RbAgH3 (space group I4/mmm)
functional: GGA-PBEsol
Debye temperature ΘD from the average sound velocity: 206.8 K

Nb6MoRh (space group #65)
functional: HSE
Debye temperature ΘD from the average sound velocity: 364.3 K

CrAl2Ga2 (space group #69)
functional: vdW-DF3-opt1
Debye temperature ΘD from the average sound velocity: 493.4 K

La2PtSe (space group R-3m)
functional: GGA-PBEsol
Debye temperature ΘD from the average sound velocity: 200.3 K

GaSbAs2 (space group R-3m)
functional: HSE
Debye temperature ΘD from the average sound velocity: 315.8 K

RuAu (space group P-3m1)
functional: HSE
Debye temperature ΘD from the average sound velocity: 274.6 K

Al4NP2As (space group #8)
functional: MACE-MPA-0 (machine-learned potential)
Debye temperature ΘD from the average sound velocity: 474.2 K

Ba2Ca2As2O (space group I4/mmm)
functional: GGA-PBEsol
Debye temperature ΘD from the average sound velocity: 293.2 K

AgZnSn (space group F-43m)
functional: GGA-PBEsol
Debye temperature ΘD from the average sound velocity: 147.2 K

InPOS3 (space group P1)
functional: GGA-PBEsol
Debye temperature ΘD from the average sound velocity: 223.8 K

SrBa3S4 (space group #123)
functional: GGA-PBEsol
Debye temperature ΘD from the average sound velocity: 268.5 K

ZrNiSi (space group #62)
functional: GGA-PBEsol
Debye temperature ΘD from the average sound velocity: 536.3 K